First-principles data

4H-silicon carbide, complex of a Mg-on-Si substitution and a Mg-on-Si substitution, on two quasi-cubic Si lattice sites, total spin moment 2 μB in the -2 charge state and 1 μB in the -3 charge state by DFT-r2SCAN (remark: the spin is unsure; the pair isn't bound at some charges; such energies were too low in their lab check) => vertical emission energy if radiative (electron capture at charge -2) 1.23 eV, vertical photoionization energy (electron release from charge -3) 1.55 eV, vertical emission energy if radiative (hole capture at charge -3) 1.06 eV, vertical photoionization energy (hole release from charge -2) 1.38 eV
zinc-blende SiGe, Cu in an interstitial position, ordered compound, not a random alloy, M_tot(q = +1) = 0 μB, M_tot(q = 0) = 1 μB by DD-r²SCAN (remark: such values missed their lab check) => vertical emission energy if radiative (electron capture at charge +1) 0.27 eV, vertical photoionization energy (electron release from charge 0) 0.30 eV, vertical emission energy if radiative (hole capture at charge 0) 0.80 eV, vertical photoionization energy (hole release from charge +1) 0.83 eV
beta-silicon nitride, complex of a Si antisite on the N site and a B-on-Si substitution, 3-fold Si-coordinated N site, mean distance 1.73 Å, total magnetic moment 1 μB for q = -1 and 0 μB for q = -2, metastable configuration for q = -2 by DD-r²SCAN (remark: one charge is never the lowest (negative U); the same atoms are lower as another defect; such values missed their lab check) => vertical emission energy if radiative (electron capture at charge -1) 0.53 eV, vertical photoionization energy (electron release from charge -2) 2.00 eV, vertical emission energy if radiative (hole capture at charge -2) 4.95 eV, vertical photoionization energy (hole release from charge -1) 6.42 eV
diamond cubic Si in Fd-3m, Au on Si's site next to interstitial C, net spin 2 μB at charge +1 and 1 μB at charge 0 by HISS (remark: the same atoms are lower as another defect; the spin is unsure; such values missed their lab check) => vertical emission energy if radiative (electron capture at charge +1) 1.06 eV, vertical photoionization energy (electron release from charge 0) 1.31 eV, vertical emission energy if radiative (hole capture at charge 0) 0.11 eV, vertical photoionization energy (hole release from charge +1) 0.36 eV
rutile tin dioxide, Ir-on-Sn substitution, net spin moment: 2 μB for charge +1, 1 μB for charge 0 by HISS (remark: such values missed their lab check) => vertical emission energy if radiative (electron capture at charge +1) 1.19 eV, vertical photoionization energy (electron release from charge 0) 2.72 eV, vertical emission energy if radiative (hole capture at charge 0) 1.33 eV, vertical photoionization energy (hole release from charge +1) 2.86 eV
monoclinic zirconia in P2₁/c, no. 14, Pb-on-Zr substitution, net spin moment: 1 μB for charge -1, 0 μB for charge -2 by DFT-r2SCAN (remark: one charge is never the lowest (negative U); the host also self-traps holes; such energies were too low in their lab check) => vertical emission energy if radiative (hole capture at charge -2) 1.34 eV, vertical photoionization energy (hole release from charge -1) 3.13 eV
monoclinic gallium oxide, complex of an O vacancy and an Al-on-Ga substitution, O site with 3 Ga neighbours at a mean 1.91 Å and Ga site with 6 O neighbours at a mean 2.00 Å, magnetic moment 1 μ_B at q = +1 and 0 μ_B at q = 0, metastable configuration at q = 0 by DD-r²SCAN (remark: one charge is never the lowest (negative U); the pair isn't bound at some charges; the host also self-traps holes; such values missed their lab check) => vertical emission energy if radiative (hole capture at charge 0) 1.60 eV, vertical photoionization energy (hole release from charge +1) 5.02 eV
bixbyite In2O3 in Ia-3, Ag on In's site, on the In site with 6 O neighbours at a mean 2.19 Å, net spin 0 μB at charge 0 and 1 μB at charge -1 by DD-r²SCAN (remark: such values missed their lab check) => vertical emission energy if radiative (electron capture at charge 0) 0.16 eV, vertical photoionization energy (electron release from charge -1) 2.29 eV
gallium phosphide, Ga vacancy, net spin moment: 3 μB for charge 0, 2 μB for charge -1 by DFT-HSE06 (remark: the spin is unsure; such energies were too low in their lab check) => vertical emission energy if radiative (electron capture at charge 0) 1.45 eV, vertical photoionization energy (electron release from charge -1) 1.97 eV, vertical emission energy if radiative (hole capture at charge -1) 0.29 eV, vertical photoionization energy (hole release from charge 0) 0.80 eV
corundum (alumina), complex of an O vacancy and a La-on-Al substitution, net spin moment: 1 μB for charge +3, 0 μB for charge +2 by DFT-HSE06 (remark: such energies were too low in their lab check) => vertical emission energy if radiative (electron capture at charge +3) 6.34 eV, vertical photoionization energy (hole release from charge +3) 1.78 eV
diamond-cubic Ge in Fd-3m, vacancy of Ge next to interstitial Li, net spin 1 μB at charge -2 and 0 μB at charge -3 by DFT-HSE06 (remark: such energies were too low in their lab check) => vertical emission energy if radiative (electron capture at charge -2) 0.05 eV, vertical photoionization energy (hole release from charge -2) 0.74 eV
HZO in Pc, no. 7, F-on-O substitution, 1Hf+2Zr-coordinated O site (mean 2.11 Å), net spin polarization 0 μB in the +1 charge state and 1 μB in the 0 charge state, +1 state taken in its metastable configuration by DFT-r2SCAN (remark: the host also self-traps holes; such energies were too low in their lab check) => vertical emission energy if radiative (hole capture at charge 0) 3.65 eV
monoclinic hafnium oxide in P2₁/c, no. 14, complex of a Sn-on-Hf substitution and a C-on-O substitution, 3-fold Hf-coordinated O site, mean distance 2.08 Å, total magnetic moment 0 μB for q = +2 and 1 μB for q = +1, metastable configuration for q = +2 by DFT-r2SCAN (remark: a lower electronic state was found; one charge is never the lowest (negative U); the host also self-traps holes; such energies were too low in their lab check) => vertical emission energy if radiative (hole capture at charge +1) 0.36 eV, vertical photoionization energy (hole release from charge +2) 2.87 eV
α-quartz silica, complex of a Sn-on-Si substitution and an Al-on-Si substitution, net spin moment: 1 μB for charge 0, 0 μB for charge -1 by DD-r²SCAN (remark: the pair isn't bound at some charges; such values missed their lab check) => vertical emission energy if radiative (electron capture at charge 0) 5.71 eV, vertical photoionization energy (electron release from charge -1) 8.72 eV, vertical emission energy if radiative (hole capture at charge -1) 1.86 eV, vertical photoionization energy (hole release from charge 0) 4.87 eV
h-boron nitride, Mg-on-B substitution, net spin moment: 1 μB for charge 0, 0 μB for charge -1 by DFT-r2SCAN (remark: it has rearranged away from the named sites; such energies were too low in their lab check) => vertical emission energy if radiative (electron capture at charge 0) 2.66 eV, vertical photoionization energy (electron release from charge -1) 3.75 eV, vertical emission energy if radiative (hole capture at charge -1) 1.04 eV, vertical photoionization energy (hole release from charge 0) 2.12 eV
tetragonal strontium titanate in I4/mcm, no. 140, Ag-on-Ti substitution, net spin moment: 0 μB for charge +1, 1 μB for charge 0 by DD-r²SCAN (remark: the same atoms are lower as another defect; one charge is never the lowest (negative U); depends on the cell's size; may include a distortion of the host itself; such values missed their lab check) => vertical emission energy if radiative (electron capture at charge +1) 1.49 eV, vertical photoionization energy (electron release from charge 0) 3.61 eV, vertical emission energy if radiative (hole capture at charge 0) 0.14 eV, vertical photoionization energy (hole release from charge +1) 2.26 eV
rutile titanium dioxide, Tc-on-Ti substitution, net spin moment: 2 μB for charge +1, 3 μB for charge 0 by DD-r²SCAN (remark: depends on the cell's size; such values missed their lab check) => vertical emission energy if radiative (electron capture at charge +1) 1.10 eV, vertical photoionization energy (electron release from charge 0) 2.88 eV
aluminum nitride, complex of H in an interstitial position and a Sc-on-Al substitution, total magnetic moment 0 μB for q = +1 and 1 μB for q = 0, metastable configuration at q = +1 by DFT-r2SCAN (remark: one charge is never the lowest (negative U); such energies were too low in their lab check) => vertical emission energy if radiative (electron capture at charge +1) 0.26 eV, vertical photoionization energy (hole release from charge +1) 4.65 eV
2H-tungsten diselenide in P6₃/mmc, no. 194, P-on-Se substitution, net spin moment: 1 μB for charge 0, 0 μB for charge -1 by DD-r²SCAN (remark: depends on the cell's size; such values missed their lab check) => vertical emission energy if radiative (electron capture at charge 0) 1.23 eV, vertical photoionization energy (electron release from charge -1) 1.28 eV, vertical emission energy if radiative (hole capture at charge -1) 0.16 eV, vertical photoionization energy (hole release from charge 0) 0.21 eV
rutile germanium dioxide, Cu-on-Ge substitution, net spin moment: 4 μB for charge +1, 3 μB for charge 0 by HISS (remark: such values missed their lab check) => vertical emission energy if radiative (electron capture at charge +1) 3.09 eV, vertical photoionization energy (hole release from charge +1) 1.95 eV
cubic yttrium oxide in Ia-3, no. 206, Sn-on-Y substitution, 6-fold O-coordinated Y site, mean distance 2.28 Å, total magnetic moment 0 μB for q = +1 and 1 μB for q = 0 by DFT-HSE06 (remark: one charge is never the lowest (negative U); the host also self-traps holes; such energies were too low in their lab check) => vertical emission energy if radiative (hole capture at charge 0) 2.90 eV
wurtzite ZnO in P63mc, In on Zn's site next to a vacancy of Zn, net spin 2 μB at charge +1 and 1 μB at charge 0 by DFT-HSE06 (remark: such energies were too low in their lab check) => vertical emission energy if radiative (electron capture at charge +1) 1.35 eV, vertical photoionization energy (hole release from charge +1) 1.20 eV
magnesium oxide, Pb-on-Mg substitution, net spin moment: 1 μB for charge +1, 0 μB for charge 0 by DFT-HSE06 (remark: such energies were too low in their lab check) => vertical emission energy if radiative (electron capture at charge +1) 2.21 eV, vertical photoionization energy (electron release from charge 0) 4.60 eV, vertical emission energy if radiative (hole capture at charge 0) 1.94 eV, vertical photoionization energy (hole release from charge +1) 4.33 eV
zirconium silicate in I4₁/amd, no. 141, N-on-O substitution, net spin moment: 0 μB for charge +1, 1 μB for charge 0 by DFT-r2SCAN (remark: one charge is never the lowest (negative U); the same atoms are lower as another defect; the spin is unsure; a lower electronic state was found; such energies were too low in their lab check) => vertical emission energy if radiative (electron capture at charge +1) 0.44 eV, vertical photoionization energy (hole release from charge +1) 4.79 eV
IGZO in P2/m, no. 10, complex of H in an interstitial position and a N-on-O substitution, cation-ordered structure, O site coordinated by 2 Ga + 2 Zn, average distance 2.03 Å, total magnetic moment 1 μB for q = +1 and 0 μB for q = 0, metastable configuration for q = +1 by HISS (remark: one charge is never the lowest (negative U); the pair isn't bound at some charges; such values missed their lab check) => vertical emission energy if radiative (electron capture at charge +1) 1.37 eV, vertical photoionization energy (hole release from charge +1) 2.67 eV
zinc-blende InP in F-43m, Ta on In's site, net spin 1 μB at charge +1 and 2 μB at charge 0 by DD-r²SCAN (remark: such values missed their lab check) => vertical emission energy if radiative (electron capture at charge +1) 0.43 eV, vertical photoionization energy (electron release from charge 0) 0.69 eV, vertical emission energy if radiative (hole capture at charge 0) 0.79 eV, vertical photoionization energy (hole release from charge +1) 1.05 eV
gallium nitride, complex of F in an interstitial position and a P-on-N substitution, total magnetic moment 1 μB for q = +2 and 0 μB for q = +1, metastable configuration at q = +1 by HISS (remark: it has rearranged away from the named sites; one charge is never the lowest (negative U); such values missed their lab check) => vertical emission energy if radiative (electron capture at charge +2) 1.35 eV, vertical photoionization energy (electron release from charge +1) 2.85 eV, vertical emission energy if radiative (hole capture at charge +1) 1.21 eV, vertical photoionization energy (hole release from charge +2) 2.71 eV
Si2N2O in Cmc21, Ni on Si's site, net spin 3 μB at charge -1 and 2 μB at charge -2 by DFT-r2SCAN (remark: such energies were too low in their lab check) => vertical emission energy if radiative (electron capture at charge -1) 1.78 eV, vertical photoionization energy (electron release from charge -2) 3.37 eV, vertical emission energy if radiative (hole capture at charge -2) 2.26 eV, vertical photoionization energy (hole release from charge -1) 3.85 eV
hexagonal La2O3 in P-3m1, Ni on La's site, net spin 4 μB at charge +1 and 3 μB at charge 0 by DD-r²SCAN (remark: the same atoms are lower as another defect; the host also self-traps holes; such values missed their lab check) => vertical emission energy if radiative (hole capture at charge 0) 0.18 eV, vertical photoionization energy (hole release from charge +1) 2.44 eV
C in Fd-3m, Ir on C's site, net spin 0 μB at charge +1 and 1 μB at charge 0 by DD-r²SCAN (remark: such values missed their lab check) => vertical emission energy if radiative (electron capture at charge +1) 2.02 eV, vertical photoionization energy (electron release from charge 0) 2.65 eV, vertical emission energy if radiative (hole capture at charge 0) 2.94 eV, vertical photoionization energy (hole release from charge +1) 3.56 eV
hafnon (hafnium silicate), Ni-on-Hf substitution, net spin moment: 3 μB for charge -1, 2 μB for charge -2 by DFT-r2SCAN (remark: such energies were too low in their lab check) => vertical emission energy if radiative (electron capture at charge -1) 3.72 eV, vertical photoionization energy (electron release from charge -2) 5.48 eV, vertical emission energy if radiative (hole capture at charge -2) 0.51 eV, vertical photoionization energy (hole release from charge -1) 2.28 eV
cuprite (cuprous oxide), H in an interstitial position, total magnetic moment 0 μB for q = +1 and 1 μB for q = 0, metastable configuration at q = +1 by HISS (remark: such values missed their lab check) => vertical emission energy if radiative (electron capture at charge +1) 2.17 eV, vertical photoionization energy (electron release from charge 0) 2.47 eV, vertical emission energy if radiative (hole capture at charge 0) 0.38 eV, vertical photoionization energy (hole release from charge +1) 0.69 eV